{"formula": "perovskite cell of 8 BaTiO3 units with co-substitution of 2 Ba by Na and 2 Ti by Nb", "case": "Cm (No. 8), single SQS cell at zero stress, a ≤ b ≤ c in the pseudocubic setting", "xc": "LDA", "remark": "not checked against measurements; the cell is polar, so this may be a frozen ferroelectric's response; includes local shifts around the defects", "formal-charge ionic polarization [μC/cm²]": 18.5}